Simulation summary

Compound	Case	Method	Remark	Result
surface reaction CH3C_ads → CH3_ads + C_ads over Ni(111)	-	optB88-vdW//rev-vdW-DF2	not checked against measurements	reaction energy (each species adsorbed separately) 1.08 eV
amorphous mixed oxide of indium, gallium and zinc in the atomic proportions 1:1:2	O atom (neighbours Zn at 1.83 Å (which has 3 O), Ga at 1.85 Å (4 O), Zn at 1.95 Å (5 O); 3.45 Å from the defect) at an O vacancy holding one H (charge -1; as H on metal; the missing O was bonded to 1 Ga and 2 Zn; nearest metals Ga at 1.8 Å, Zn at 2.0 Å, Zn at 2.6 Å, Zn at 3.2 Å and Zn at 3.7 Å)	r²SCAN ΔSCF	not checked against measurements; a learned potential made the glass; it may ionize in a larger cell; metals trap two of the electrons, and in HSE06 such forms are almost never as stable as charge +1; includes a lasting rearrangement of the glass; without the cell's charged background, about 0.2 eV higher per unit of positive charge	core-level O 1s binding-energy shift (relative to its element's mean in the defect-free film) -0.06 eV
second intermediate in the aqueous cleavage of the Si-O bond of SiF3-OAs(OH)2 (a cluster model of arsenic-doped oxide) by H3PO4	3 further explicit waters, etchant at 1 mol/L, associative path; at this point: adduct	ωB97M-V/SMD//B3LYP-D4	-	Si-O Wiberg bond order (bond to the leaving group) 0.57; intrinsic atomic orbital charge on the central Si 1.94 e; intrinsic atomic orbital charge on the leaving O -0.96 e
wurtzite zinc oxide	Si_Zn center, most stable geometry for each charge state	DD-r²SCAN	not checked against measurements	relaxation volume (charge +2, Fermi level at the valence band top) 1.0 Å³; relaxation volume (charge +2, Fermi level at the conduction band bottom) 6.0 Å³; slope of the formation energy with tensile biaxial strain in the (001) plane (charge +2, Fermi level at the valence band top) -35 meV/%; slope of the formation energy with tensile strain under uniaxial stress along [100] (charge +2, Fermi level at the valence band top) -10 meV/%
reaction HOBr⁺(g) → OH(g) + Br⁺(g)	-	ωB97M-V//ωB97X-D3(BJ)	not checked against measurements	dissociation energy at 0 K 3.27 eV
gas-phase dissociative electron attachment e⁻ + BMe2(OtBu) → BMe(OtBu)⁻ + CH3	-	PBE0-D3(BJ)//ωB97X-D3(BJ)	not checked against measurements	thermochemical threshold energy at 0 K 4.15 eV
an isolated pair of neutral Rh and Pd atoms	lowest electronic state found	scalar-relativistic r²SCAN	-	energy of the next electron configuration found above the lowest (0.35 Å apart) 0.62 eV; energy of the next electron configuration found above the lowest (0.45 Å apart) 0.03 eV; energy of the next electron configuration found above the lowest (0.5 Å apart) 0.17 eV; energy of the next electron configuration found above the lowest (0.6 Å apart) 0.47 eV; energy of the next electron configuration found above the lowest (0.7 Å apart) 0.32 eV; energy of the next electron configuration found above the lowest (0.8 Å apart) 0.72 eV
interstitial O in amorphous In-Ga-O with an In/Ga atomic ratio of 1/1	at a site where it rests at charge 0 as a peroxide ion, with O bonded to In at 2.19 Å, In at 2.24 Å, Ga at 2.33 Å, and O bonded to Ga at 1.87 Å, In at 2.36 Å	HISS	a learned potential made the glass; not checked against measurements, and a related check on crystals missed; a single hole may be bound too weakly; one site in one model	transition level below conduction band (0/-1) 1.28 eV; transition level below conduction band (-1/-2) 1.19 eV; transition level above valence band (0/-1) 2.23 eV; transition level above valence band (-1/-2) 2.31 eV